amorphous InGaZnO4 of low density (5.53 g/cm³), O atom (bonded to 1 In, 1 Ga and 2 Zn; 2.68 Å from the defect) at interstitial H (charge -1; as H on metal; nearest metals Zn at 1.6 Å, In at 2.0 Å, Zn at 3.2 Å, Zn at 3.3 Å and In at 3.7 Å) by HSE06 on r2SCAN geometries (remark: such values missed their lab check; a learned potential made the glass; usually not the lowest form at this charge; the sign means little, as η is near 1) → ¹⁷O C_Q -2.85 MHz